Computed values

RPBE predicts that Zr at the [0001] Σ13 (31-40) symmetric tilt grain boundary in hcp Ru (one solute atom per 0.83 nm²) (remark: the same calculation in r2SCAN missed its lab check) has a segregation energy from a substitutional site in bulk Ru (negative if bound) (most stable site) of -1.70 eV.